At the PBEsol level, cubic beryllium telluride in F-43m (under (111)[-1-12] shear, all other stress components relaxed) shows a true shear stress τ at γ = 34.1% of 10.8 GPa and a true shear stress τ at γ = 35% of 10.4 GPa.

At the RPBE//rev-vdW-DF2 level, the decomposition of chemisorbed or physisorbed HfH(NH) to surface-bound Hf(NH) and H on Hf/N-terminated HfN(100) shows a forward activation barrier from the adsorbed reactant of 1.04 eV.

According to PBE0-D3(BJ)//ωB97X-D3(BJ), TaI5 + TiCl4 → TaClI4 + TiCl3I (gas-phase ligand exchange) (remark: not checked against measurements) has an enthalpy of the singlet transition state for step 2 of 2 relative to the separated reactants at 298 K of -21.1 kJ/mol.

According to LDA, perovskite-type SrZrO3 in which sodium replaces 1 of the strontium atoms and fluorine replaces 1 of the oxygen atoms in 8 formula units (min-energy config. found, stress = 0, SG Pm, axes apc ≤ bpc ≤ cpc) (remark: not checked against measurements; includes local shifts around the defects) has a mean polar displacement Δ_Zr along a of 0.027 Å, a mean polar off-centring of zirconium along the b axis of 0.009 Å and a mean polar off-centring of zirconium along the c axis of 0.000 Å.

According to r²SCAN on HSE06 geometries, the Ga_{Ge}-V_{Ge} associate in germanium-I (at the measured lattice, charge -2, spin 1/2, about Cs symmetry, nucleus: Ge with 4 Ge at 2.45 to 2.48 Å, 4.29 Å from the atom with the most spin, mean of 2 alike) (remark: probably depends on the cell's size; sensitive to the k-mesh) has an atomic spin population (Voronoi partitioning) of 0.019 electrons.

At the r²SCAN+rVV10 level, the reaction Si-H + HCl → Si-Cl + H2 of one molecule with one Si-H bond in amorphous SiCN:H with a hydrogen content of 21 at.% (simulation cell Si46N32C26H28) (local environment of one typical 1.49 Å bond: 1 H, 1 N and 2 C around the attacked Si, 1 Si on the leaving H) (remark: this method missed its lab check on reaction energies; the glass is a bond-switching model; other bonds change too; this glass's gap and easiest reactions may be those of defects) shows an energy change on reaction (starting from the free gas and the empty glass, by-product lost to the gas phase, negative if energetically favoured) of -1.04 eV.

At the r²SCAN+rVV10 level, the removal of one surface atom as SrCl2(g) on hydroxylated tetragonal SrTiO3(001) (SrO termination, reconstructed) with Sr-Sr bridging OH and lattice OH, after replacing 6.6 OH per nm² with Cl (surface unit cell of 1.21 nm²) (remark: not checked against measurements; a rebuilt layer, which a real surface needn't reach; an upper bound) shows an energy of removal at the most favourable site found, using surface ligands where any are needed of 3.81 eV.

At the r²SCAN+rVV10 level, the ligand transfer F* + TiCl4 → Cl* + TiFCl3, which hands Cl to a top Ga atom (originally bonded to 5 F) on amorphous GaF3 (surface unit cell of 1.39 nm²) (remark: not checked against measurements; a ligand has nearly transferred in the adsorbed state; one site of one small amorphous model) shows a pre-reaction adsorption energy, negative for a bound state of -1.44 eV.

At the r²SCAN+rVV10 level, the P21/c monoclinic phase of ZrO2 with Ca dopants on 6.25% of cation sites and Nb co-dopants on 12.5% (zero pressure, one Zr26Nb4Ca2O64 SQS) (remark: not checked against measurements) shows a smallest pseudocubic lattice constant of 5.122 Å, an intermediate-length cell edge in the pseudocubic setting of 5.227 Å and a longest pseudocubic lattice parameter of 5.275 Å.

According to optB88-vdW//rev-vdW-DF2, the surface reaction CH3CH2I_ads → CH2CH2I_ads + H_ads on Mo(110) with 1.8 × 10¹⁴ cm⁻² of preadsorbed CH2CHCHCH2 (1.12 nm² surface supercell) (remark: not checked against measurements; an adsorbed state may be short-lived; the layer has a lower arrangement that the search missed) has an energy of reaction with all species adsorbed separately of -0.39 eV.

According to CCSD(T)//ωB97X-D3(BJ), the gas-phase dissociative ionization e⁻ + InMe2(iBu) → InMe2 + iBu⁺ (rearranged) + 2 e⁻ (remark: not checked against measurements) has a 0 K thermochemical limit for the reaction of 9.23 eV.

According to HSE06, an N-vacancy defect near the interface of pseudomorphically strained Al0.5Ga0.5N on GaN(0001) (in GaN, 0.9 Å from interface 2 (GaN (000-1), N face, against Al0.5Ga0.5N), 1 Al + 3 Ga neighbours) (remark: one site in one model) has a net spin polarization N↑ − N↓ in charge state +2 of 1 Bohr magnetons, a shortest distance between Ga atoms on opposite sides of the vacancy, charge state +2 of 3.48 Å and a Hirshfeld spin on the main spin-bearing atom, Ga, q = +2 of 0.17 Bohr magnetons.

At the PBE0-D3(BJ)/SMD//B3LYP-D4 level, the silicon nitride wet-etch step in which aqueous HF with H3PO4 breaks the Si-N bond of the model cluster Si(NH2)2(OH)-N(SiH3)2 (3 additional explicit water molecules, 1 M preassociated etchant, associative pathway) (remark: this method missed its lab check) shows a ΔG of the seventh saddle point relative to separated reactants, breaking of the Si-N bond, 25 °C of -47.7 kJ/mol and a G(product complex) − G(separated reactants) at 25 °C of -102.9 kJ/mol.

At the r2SCAN level, Ir_{Ta} in Aurivillius-phase strontium bismuth tantalum oxide in Cmc2_1 shows a minimum Ir–O interatomic distance in charge state 0 of 1.86 Å, an Ir off-site displacement, q = 0 of 0.09 Å, a minimum Ir–O interatomic distance in charge state -1 of 1.95 Å, an Ir off-site displacement, q = -1 of 0.09 Å, a minimum Ir–O interatomic distance in charge state -2 of 2.01 Å and an Ir off-site displacement, q = -2 of 0.12 Å.

According to HSE06 on r²SCAN+rVV10 geometries, substitutional magnesium at the Hf site in the 180° polarization domain wall lying on (100) in Pca2_1 Hf0.5Zr0.5O2 (opposite tetragonal pattern on the two sides of the wall, polar layers matched, alternating cation layers along c, in the -2 charge state, at (0, 0, 0) of the non-polar parent cell, 51 Å² wall area per defect) (remark: not checked against measurements; uncorrected for its images' field, which can attract the wall) has an absolute value of the defect energy difference between the two domains of 0.015 eV.

According to HISS, an As vacancy near the interface of Al2O3 on In-terminated InAs(001) (2.0 Å into the InAs from interface 1, the upper cation-terminated (001) face of InAs against Al2O3) (remark: one site in one model; a metastable level in HSE06; includes a wider rearrangement of the stack; the defect moves or rebonds away from this site; the same calculation in HSE06 missed its lab check) has an Et − Ev (+3/+2), InAs of 0.54 eV.

At the PBEsol level, perovskite-phase BaTiO3 with 1 gallium substituted for titanium and 1 hydrogen interstitial for every 8 formula units (stress-free P1 cell, most stable ordering found, pseudocubic frame with a ≤ b ≤ c, single-domain state at 0 K, strain held fixed) (remark: the same calculation in r2SCAN+rVV10 missed its lab check; the cell is polar, so this may be a frozen ferroelectric's response) shows a Tr(ε_static)/3 of 93.1, a static εr (E ∥ a) of 197, a static permittivity in the b direction of 46.4 and a static dielectric constant along c of 36.0.

According to LAK on r²SCAN geometries, a Zn atom (bonded to 4 O; 3.55 Å from the defect) at an O vacancy (charge 0; the missing O was bonded to 2 Ga and 2 Zn; nearest metals Ga at 1.5 Å, Zn at 1.6 Å, Zn at 2.3 Å, Ga at 2.7 Å and Ga at 3.5 Å) in amorphous indium gallium zinc oxide with an atomic ratio of In:Ga:Zn = 1:3:6 (remark: such values missed their lab check; a learned potential made the glass; the sign means little, as η is near 1) has an electric quadrupole interaction constant C_Q(⁶⁷Zn) of -16.1 MHz.

According to rev-vdW-DF2, the reaction AlI3* → AlI2* + I* on Al-terminated Al3Ti(110) precovered with 17.9 Ti per nm² (1.4 nm² cell) (remark: this method missed its lab check on clean surfaces' barriers; the surface itself rearranges; the program warned about an electronic state; the saddle is mainly another motion than the bond's breaking; further bonds break past the saddle) has a transition-state energy referenced to the vapor-phase reactant of -4.28 eV.

At the DD-RSH-CAM level, Pd_{Al} in cubic AlGa7As8 in F-43m (ordered alloy) shows a minimum Pd–As interatomic distance in charge state +1 of 2.41 Å, a Pd off-site displacement, q = +1 of 0.03 Å, a minimum Pd–As interatomic distance in charge state 0 of 2.40 Å, a Pd off-site displacement, q = 0 of 0.04 Å, a minimum Pd–As interatomic distance in charge state -1 of 2.43 Å and a Pd off-site displacement, q = -1 of 0.06 Å.

At the r2SCAN level, the C_{O}-Ga_{Hf} associate in hafnium zirconate in Pc (ordered alloy, lowest-energy configuration for each charge state) (remark: not checked against measurements) shows a minimum eigenvalue of the elastic dipole tensor P(q = +1), electron chemical potential at the VBM (positive for a defect that expands the host) of -1.9 eV, an intermediate principal value of the elastic dipole tensor (positive = expansive) for charge state +1, Fermi level at the VBM of 5.1 eV and a largest eigenvalue of the defect force-dipole tensor at charge +1, with the Fermi level at the valence band edge (positive when the defect expands the lattice) of 9.9 eV.

At the r2SCAN level, F-43m GaAs containing 6.9×10²⁰ cm⁻³ of Hg_Ga defects (3.12% of Ga sites) (periodic dopants in the neutral charge state, lattice vectors of the r2SCAN-relaxed undoped host, spin-orbit effects omitted) (remark: not checked against measurements) shows a Fermi energy below the valence band edge for jellium doping of the pure host to the same hole density of 0.224 eV.

At the r2SCAN level, Mn_{Ti} in rhombohedral barium metatitanate shows a Bader charge of the Mn atom in charge state +2 of 2.06 e, a Bader charge of the Mn atom in charge state +1 of 2.01 e, a Bader charge of the Mn atom in charge state 0 of 1.96 e, a Bader charge of the Mn atom in charge state -1 of 1.80 e and a Bader charge of the Mn atom in charge state -2 of 1.54 e.

At the r²SCAN-D4//ωB97X-D3(BJ) level, the gas-phase dissociative electron attachment e⁻ + WCl4(OiPr)2 → WCl4(OiPr)⁻ + OiPr (remark: not checked against measurements) shows a 0 K thermochemical limit for the reaction of 0.63 eV.

At the r²SCAN+rVV10 on rev-vdW-DF2 geometries level, an ordered monolayer of the phosphonic acid C11H26NO3P (R-PO(OH)2 → RPO3H* + ½ H2, R = 11-aminoundecyl) on bare Ir(111) (remark: this kind of calculation missed its lab check) shows a SAM packing density with the lowest energy per adsorbate (3.93 vs 4.49 vs 5.24) of 3.93 molecules/nm².

According to r2SCAN, an Co atom replacing W at the coincident-lattice interface between tetragonal WSi2(110) and the Si-terminated (111) face of 3C-SiC (0.71 nm² of interface per solute atom, surface cell ratio 4:9, relative rotation 0.2°, residual SiC strain -1.7% / -2.5%) (remark: this method missed its lab check; an idealized interface, with no sites tried inside the SiC) has a free-surface minus interface segregation energy per solute atom (Rice-Wang, negative = embrittling), with the solute on the WSi2 fracture surface of -0.75 eV and a change in ideal work of separation per unit area on solute segregation, solute remaining on the WSi2 surface of -0.17 J/m².

At the B3LYP-D4/C-PCM level, the aqueous cleavage of the In-N bond of In(OH)2(H2O)-NH2 (a cluster model of InN) by acid hydrolysis with H3O⁺ (3 further explicit waters, etchant at 1 mol/L, hydrolysis) (remark: this method missed its lab check; the metal has fewer neighbors than in many solids, so may react far more easily than its film; the metal may hold too few waters; ωB97M-V's barriers on metals are below measured ones) shows a Gibbs energy change at 25 °C on going from the structure at the foot of the ωB97M-V barrier to the one at its top of 56.3 kJ/mol.

At the r²SCAN+rVV10 level, a free-standing (010) film of 2 cation layers cut from polar orthorhombic (Pca21) ZrO2 (polar axis c, bare) (remark: not checked against measurements; it may have no barrier to the lower form; only metastable) shows a surface energy σ (mean of both faces) of 1.93 J/m², a ΔE vs. bulk monoclinic (P21/c) of 1648.0 meV per cation and an E − E_min (E_min: lowest energy found for this film) of 311 meV per cation.

At the rev-vdW-DF2 level, the reaction IrCl* → Ir* + Cl* on Al/Ir-terminated IrAl(110) precovered with 3.9 I per nm² (1.02 nm² surface supercell) (remark: this method puts whole depositions too far uphill) shows an energy of reaction with all species adsorbed separately of 0.26 eV.

According to HSE06, the Y_{Al}-V_{O} associate in α-aluminum(III) oxide (total magnetization (μB): 1 for q = +3, 0 for q = +2) has a configuration-coordinate difference ΔQ between the q = +3 and q = +2 equilibrium geometries of 1.63 amu^½ Å and a ΔR_max between charge states +3 and +2 of 0.15 Å.

At the harmonic transition-state theory on optB88-vdW//rev-vdW-DF2 level, the dissociation of adsorbed MoI4 into adsorbed MoI3 and I on Mo-covered, Si-terminated tetragonal MoSi2(112) (19.4 Mo nm⁻²) (1.24 nm² surface supercell) (remark: the same calculation in rev-vdW-DF2 missed its lab check on clean surfaces' barriers; the surface itself rearranges; the layer rearranges into a lower form than its reference; an adsorbed state may be short-lived; it may split as it lands; the barrier may be too high, as the path starts above the reactants' lowest state; only an estimate, as no saddle converged; may be too fast, as any rise to the separated fragments isn't counted; further bonds break past the saddle) shows a log10(k1/s⁻¹), forward step, T = 200 °C of 7.0, a log10(k1/s⁻¹), forward step, T = 300 °C of 8.0 and a log10(k1/s⁻¹), forward step, T = 400 °C of 8.7.

According to RPBE-D3//r²SCAN+rVV10, SiH3(NiPr2) adsorbed on a free monolayer of h-BN (coverage 0.74 per nm², intact) (remark: not checked against measurements) has an adsorption energy E_ads (negative = exothermic) of -0.51 eV.